DFT results

manganese iron phosphide (Mn3FeP2) (#26) by DFT-r2SCAN -> shear elastic modulus 79.6 GPa, Young's modulus 200 GPa, Poisson's ratio 0.26, density ρ 6.45 g cm⁻³, bulk modulus B 136 GPa, universal anisotropy index (5G_V/G_R + K_V/K_R − 6) 0.61
zinc vanadium oxide (ZnV3O8) (#45) by r2SCAN+U -> depth of the opposite-spin VBM below the overall VBM 1.36 eV, E_CBM(opposite spin) − E_CBM 0.10 eV
Y8SiAs3Te4 (R-3m) by r2SCAN+rVV10 -> enthalpy of formation -1.68 eV atom⁻¹
Co(ClO4)2 (#148) by r2SCAN+rVV10 -> mean-field critical temperature 7.4 K, Curie–Weiss temperature 7.4 K
SrNpTaO6 (P-31c) by DFT-r2SCAN -> net magnetization 0.17 T
bismuth magnesium vanadium oxide (BiMg2VO6) (#63) by DFT-r2SCAN -> electron effective mass 1.80 m_0
intermetallic ScMgIr2Ga2 (#164) by DFT-r2SCAN -> CIELAB lightness L* 79, a* (CIELAB colour) 0.00, CIELAB b* 7, chroma C* 7
KCrO2 (P63/mmc) by r2SCAN+U -> potassium electric field gradient (V_zz) -7.72 ×10²¹ V/m², K-site field-gradient asymmetry parameter 0.01, abs(C_Q) for K 11.3 MHz, highest ν_NQR(K) 5.63 MHz, chromium electric field gradient (V_zz) 1.30 ×10²¹ V/m², Cr-site field-gradient asymmetry parameter 0.11
RbKCd2P2 (P-3m1) by DFT-HSE06 -> calculated direct gap E_g^dir 1.06 eV, calculated SOC-corrected band gap 1.04 eV
LuHO (#216) by r2SCAN shifted to the HSE06 gap -> static refractive index n(0) 2.08, high-frequency relative permittivity 4.34, refractive index at 589 nm 2.13, Abbe number V_d 34, E_onset (direct absorption, α = 1/μm) 5.60 eV, calculated offset of the absorption onset above the band gap 0.57 eV
titanium copper silicide (Ti3Cu4Si4) (#71) by DFT-r2SCAN -> closest Cu–Si contact distance 2.28 Å, closest Ti–Si contact distance 2.69 Å
titanium chromium silicide (TiCr2Si6) (#21) by DFT-r2SCAN -> Bader partial charge averaged over Ti sites 1.18 e, Bader partial charge averaged over Cr sites 0.51 e, Bader partial charge averaged over Si sites -0.37 e